Computed values

crystal & symmetry & system & functional & result \\
\hline
Co1 Cu3 & No. 65 & +2% uniaxial strain along [100] & BLYP & density of states within about 0.2 eV of the Fermi energy 0.671 states/eV per atom; average band velocity magnitude at E$_{F}$ 3.463 10⁵ m/s; spin polarisation in the vicinity of the Fermi level -51.48 %; highest spin magnetic moment among all atomic sites 1.334 μB \\
Ge1 Si1 W1 & No. 8 & +2% uniaxial strain along [010] & AM05 & density of states within about 0.2 eV of the Fermi energy 0.143 states/eV per atom \\